Computed values

compound  space group  system  method  remark  result
the first transition state in the aqueous cleavage of the Si-Si bond of Si(OH)3-SiH3 (a cluster model of silicon) by F⁻  -  1 further explicit water, etchant at 1 mol/L, associative path; at this point: Si-F forms  B3LYP-D4/C-PCM  -  Si(central)–Si(leaving) bond length 2.328 Å; unsigned wavenumber of the imaginary mode 128 cm^-1; length of the forming Si–F bond 2.246 Å; bond angle between the attacking and departing groups 75 °
loss of one F atom from adsorbed CF₂CCHCCF to the surface, forming CCCHCCF₂* and F*, on Al-terminated CuAl₂(001) (θ phase)  -  -  r²SCAN+rVV10//rev-vdW-DF2  the same calculation in rev-vdW-DF2 missed its lab check; the saddle has no imaginary mode on a rigid slab; the saddle is mainly another motion than the bond's breaking; the top lies below the separated reactants or products  transition-state energy relative to the adsorbed reactant -0.04 eV; transition-state energy referenced to the vapour-phase reactant -4.80 eV
hydroxylated wurtzite ZnO(0001), with 5.6 bridging OH per nm²  -  surface O atom (bonded to H and 2 Zn; accepting an H bond from O; 0.1 Å above the adsorbate-free surface's top heavy atom) beside the adsorbed product of the step O-H* + Hf(NMe2)4 → O-Hf(NMe2)3* + HNMe2, coverage 0.92 per nm²  HSE06 ΔSCF on r²SCAN+rVV10 geometries  its lab check passed, but had no case like this; the slab has an unscreened polarization field; the slab's own field lowers the top's lines by roughly 0.2 eV against the substrate's; the product may have lower forms  O 1s binding energy (referenced to the vacuum level of the adsorbate-free surface, calibrated to one measured line) 534.61 eV; O 1s core-level shift with respect to the substrate line 1.49 eV
ZnGaInO₄  P2/m  vanadium incorporated on the gallium sublattice, ordered cation arrangement, net magnetization 0 μB (q = +2), 1 μB (q = +1)  r2SCAN  from an extrapolated curve; such barriers missed their lab check, and real ones can be far lower  ΔE_b for electron capture, q = +2 (classical, from potential energy curves along the configuration coordinate) 0.02 eV; activation barrier for capture of an electron at charge +2, Marcus model 0.02 eV; Marcus barrier for valence-band hole capture by the +1 charge state 0.00 eV
gaseous InMe2(iBu)  -  name: isobutyldimethylindium  ωB97M-V//ωB97X-D3(BJ)  -  cation relaxation energy (E_relaxed − E_neutral geometry) -1.02 eV
AlHF₂(a) → AlF₂(a) + H(a) on the Ir(111) facet  -  -  rev-vdW-DF2  this method puts whole depositions too far uphill; a bond is so stretched that an adsorbate may be little more than its pieces  reaction energy for separately adsorbed reactants and products 0.12 eV
near-interface O vacancy in SiO₂/Si₃N₄  -  layer: amorphous SiO₂, distance from interface 2: 2.6 Å, bonded atoms: 2 Si  HSE06  one site in one model; a metastable level; not converged with the cell's size; this method missed its lab check  (+2/+1) charge transition level above the VBM of amorphous Si₃N₄ 1.29 eV; E_C − E_t (+2/+1, a-Si₃N₄) 3.15 eV; (+2/+1) charge transition level above the VBM of amorphous SiO₂ 3.63 eV; E_C − E_t (+2/+1, a-SiO₂) 3.84 eV
m-HfO₂  -  molybdenum incorporated on the hafnium sublattice (Mo_Hf), overall spin moment 1 μB when the defect charge is +1, 2 μB when it is 0  DD-r²SCAN + one-dimensional multiphonon theory with HSE06 coupling  the host also self-traps holes; from an extrapolated curve; such values missed their lab check badly, and real capture can be far faster  direct multiphonon hole capture cross-section at room temperature, charge state 0 2.8e-23 cm²
amorphous Al₂O₃ with 7.2 OH/nm²  -  reaction C5H9O2* + H* → tBuCOOH at a full inhibitor layer of pivalic acid (bound by tBuCOOH + OH* → C5H9O2* + H2O; 3.6 per nm²), cell footprint 1.11 nm²  transition-state theory on HSE06-D3(BJ)//r²SCAN+rVV10  r2SCAN+rVV10 missed its lab check on layers' densities and losses; one patch of a glass that a learned potential made; the slab has a lower form  Arrhenius activation energy of the forward reaction at 250 °C 0.92 eV; lg(k_forward/s⁻¹) at 250 °C 4.6; log10 of the back-reaction rate constant in s⁻¹ at 250 °C 9.5; Arrhenius-form activation energy for release of the gaseous product from the surface at 250 °C 0.97 eV; log10 of the desorption rate constant of the gaseous product in s⁻¹ at 250 °C 8.9
dissociative attachment process e + SnH₃Cl → Cl⁻ + SnH₃ in the gas phase  -  -  CCSD(T)//ωB97X-D3(BJ)  not checked against measurements  minimum energy thermochemically required for the reaction at 0 K 0.41 eV
CH₃NCH_ads → CH₂NCH_ads + H_ads on silicon-terminated CoSi₂(111)  -  -  r²SCAN+rVV10//rev-vdW-DF2  not checked against measurements  reaction energy for separately adsorbed reactants and products 0.55 eV
non-polar orthorhombic (Pbcn) HfO2 with Al on 12.5% of the cation sites and compensating vacancies on 3.12% of the O sites, with the dopants filling adjacent cation planes in turn, normal to the polar phase's a axis  -  Hf₂₈Al₄O₆₂ cell at its equilibrium lattice parameters  r²SCAN+rVV10  -  average QTAIM atomic charge of Al 2.59 e; average QTAIM atomic charge of Hf 2.73 e; average QTAIM atomic charge of O -1.40 e
cubic BAs  -  chlorine incorporated on the arsenic sublattice (Cl_As), growth conditions chosen to minimise the dopant's formation energy, chemical potentials of -1.41 eV (Cl) and 0 eV (As) referenced to the elements  r²SCAN with HSE06 band edges  not checked against measurements  defect formation energy of the +2 charge state for E_F at the valence band edge 4.27 eV; defect formation energy of the +1 charge state for E_F at the valence band edge 4.61 eV; defect formation energy of the -1 charge state for E_F at the valence band edge 7.36 eV
gaseous Mo(NtBu)2(NMe2)⁻  -  singlet, anion of: bis(tert-butylimido)(dimethylamido)molybdenum  ωB97X-D3(BJ)  -  zero-point energy 9.094 eV
SiF* → F* + Si* on Mo(111)  -  -  harmonic transition-state theory on r²SCAN+rVV10//rev-vdW-DF2  the same calculation in rev-vdW-DF2 missed its lab check on barriers  log10 of the forward rate constant in s⁻¹ at 200 °C 10.6; log10 of the forward rate constant in s⁻¹ at 300 °C 10.9; log10 of the forward rate constant in s⁻¹ at 400 °C 11.1; log10 of the backward rate constant in site⁻¹ s⁻¹ at 300 °C and unit coverages 6.5
α-cristobalite SiO2(101) with 4.9 single silanols per nm²  -  C atom (in C6H20HfN3O3Sn; bonded to 3 H and N; C-N 1.47 Å; one of 2 alike) of the adsorbed product of the step Sn-O-H* + Hf(NMe2)4 → Sn-O-Hf(NMe2)3* + HNMe2 (earlier: SnCl4 binds at O-H and loses Cl as HCl, then H2O replaces the grafted group's Cl with OH, releasing HCl (three times)), coverage 0.61 per nm²  r²SCAN ΔSCF on r²SCAN+rVV10 geometries  its lab check passed, but had no case like this; the product may have lower forms  C 1s binding energy (referenced to the vacuum level of the adsorbate-free surface, calibrated to one measured line) 291.62 eV
W (110), bare  -  reaction Hf(NMe2)4 → C8H23HfN4* + H* (by C-H scission; Hf(NMe2)4 = tetrakis(dimethylamido)hafnium) at a full inhibitor layer of iodoethane (bound by EtI → C2H4* + I* + ½ H2; 2.7 per nm²), less one molecule per cell,, 1.48 nm² periodic slab, gas held at 10 Pa  transition-state theory on rev-vdW-DF2//r²SCAN+rVV10  not checked against measurements; the inhibitors move aside, over an unknown barrier; the reference layer relaxed to a lower form; with estimated vibrations  Arrhenius activation energy of the reaction from the adsorbed state at 250 °C 0.66 eV; lg(k/s⁻¹) for the reaction starting from the adsorbed state, 250 °C 2.2; log10 of the back-reaction rate constant in s⁻¹ at 250 °C -0.5; log10 of the reaction probability per impingement at T = 250 °C -9.8
single Cu adatom on the fcc Cu (210) surface  -  bigger slab supercell, 180 atomic sites, without reconstruction  r2SCAN  not checked against measurements; this ideal face wouldn't be stable in equilibrium  E^f with respect to bulk 0.00 eV
gas-phase reaction BHBr2 → BHBr + Br  -  -  CCSD(T)//PBE0-D3(BJ)  not checked against measurements  molar reaction enthalpy at 298 K 427.2 kJ/mol
[Bi(C₃H₄N₂)(OH)(H₂O)₅]²⁺ dissolved in water  -  distorted pentagonal bipyramidal, singlet, ligand bound by 1 ring N, protonated at ring N; ligand, in any protonation state: imidazole  ωB97M-V/SMD//B3LYP-D4 with no outer waters  -  q_IAO(Bi) 1.74 e; intrinsic atomic orbital charge on the imidazole ligand 0.28 e; mean IAO charge of the aqua ligands 0.11 e; IAO fragment charge of the hydroxido ligand -0.56 e; highest IAO charge on any H atom 0.433 e
bare monoclinic ZrO₂(1̄11) substrate  -  ordered monolayer of the amine C12H27N (R-NH2 → RNH2*, R = dodecyl), 2-molecule cell, 4.51 molecules/nm²  rev-vdW-DF2  this kind of calculation missed its lab check  ML thickness (top atom of uncoated substrate to top atom of film, leaving out H) 13.3 Å
amorphous Si3N4 with 4.3 NH2 and 4.3 NH per nm²  -  reaction C11H19O2* + H* → Hthd at a full inhibitor layer of 2,2,6,6-tetramethyl-3,5-heptanedione (enol) (bound by Hthd + NH2* → C11H19O2* + NH3; 1.7 per nm²), 1.16 nm² cell  transition-state theory on rev-vdW-DF2//r²SCAN+rVV10  r2SCAN+rVV10 missed its lab check on layers' densities and losses; its edge-sharing tetrahedra may be unusually reactive; no saddle was found; one patch of a glass that a learned potential made; the slab has a lower form  common logarithm of the net per-site reaction rate in s⁻¹ at 150 °C, competition from other reactions ignored -22.7; common logarithm of the net per-site reaction rate in s⁻¹ at 250 °C, competition from other reactions ignored -14.8; common logarithm of the net per-site reaction rate in s⁻¹ at 350 °C, competition from other reactions ignored -9.4; common logarithm of the net per-site reaction rate in s⁻¹ at 450 °C, competition from other reactions ignored -5.6
BH₃(a) → BH₂(a) + H(a) on the Ru(101̄1) facet  -  -  harmonic transition-state theory on optB88-vdW//rev-vdW-DF2  the same calculation in rev-vdW-DF2 missed its lab check on barriers  log10 of the forward rate constant in s⁻¹ at 200 °C 11.9; log10 of the forward rate constant in s⁻¹ at 300 °C 12.2; log10 of the forward rate constant in s⁻¹ at 400 °C 12.5; log10 of the backward rate constant in site⁻¹ s⁻¹ at 300 °C and unit coverages 8.7; log10 γ at 300 °C, γ = reaction probability per gas-surface collision 0.0
C on Si's site near the interface of nitrided SiO2 on 4H-SiC(11-20)  -  2.3 Å into the 4H-SiC from interface 2, at a site bonded to 3 C + 1 N  HSE06  one site in one model; this method missed its lab check  C1̄3 isotropic hyperfine constant (A_iso) on the maximum-spin atom, charge state +1 87.2 MHz